La2SiO5 in C2/c, no. 15 was studied in r2SCAN meta-GGA, where its elastic constant (C46) equals 7.3 GPa. Within r2SCAN meta-GGA, Ni3Pt in Pmmm is found to have an elastic constant (C11) of 343 GPa, an elastic constant (C12) of 173 GPa, an elastic constant (C13) of 165 GPa, an elastic constant (C22) of 283 GPa, an elastic constant (C23) of 187 GPa and an elastic constant (C33) of 337 GPa. SrSn3Te4 in Cmmm, no. 65 was studied in r2SCAN+rVV10, where its elastic constant (C44) equals 12.8 GPa, its elastic constant (C55) equals 57.0 GPa and its elastic constant (C66) equals 13.0 GPa. Within r2SCAN+U+rVV10, C2H7Cl2MnNO2 in C2/c is found to have an elastic constant (C11) of 51.1 GPa, an elastic constant (C12) of 14.0 GPa, an elastic constant (C13) of 15.5 GPa, an elastic constant (C22) of 70.3 GPa, an elastic constant (C23) of 15.9 GPa and an elastic constant (C33) of 29.4 GPa.